compound & space group & system & functional & remark & result \\
\hline
Hf$_2$CrN (hafnium chromium nitride) & R$\bar{3}$m, No. 166 & - & DFT-PBEsol & - & longitudinal speed of sound in a polycrystal 4.749 km/s; transverse speed of sound in a polycrystal 2.613 km/s; elastic Debye temperature 355.7 K \\
CsRb2Br3F6 & C2/m & - & PBEsol+D3 & - & formation energy -2.09 eV per atom \\
Sr$_3$VPO$_8$ & R3m, No. 160 & - & TM & doubtful & electron effective mass 5.60 electron masses \\
Sc3InAl2N6 & P3m1 & - & DFT (r2SCAN) & - & formation energy -1.46 eV per atom \\
CoPtW$_2$P$_4$ (cobalt platinum tungsten phosphide) & P$\bar{3}$m1, No. 164 & - & SevenNet-0 (machine-learned potential) & doubtful: it relaxed to a cell whose proportions differ from the given one's by over 8% & bulk modulus 178 GPa \\
Cd$_2$Zr$_2$Zn intermetallic & I4/mmm, No. 139 & lattice parameters set to Mg$_2$Zr$_2$Zn values & DFT (r2SCAN) & - & computed band gap 0.00 eV \\
Pd3In & Pm-3m & +0.75% biaxial strain in the (111) plane & DFT (r2SCAN) & without LO-TO splitting & highest zone-center phonon 193 cm⁻¹ \\
TiN (titanium nitride) & P6$_3$/mmc, No. 194 & NiAs-type starting geometry & SCAN & - & density of states within about 0.2 eV of the Fermi level 0.370 states/eV per atom; mean Fermi velocity 4.631 10⁵ m/s; energy relative to the rocksalt structure 229.5 meV/atom \\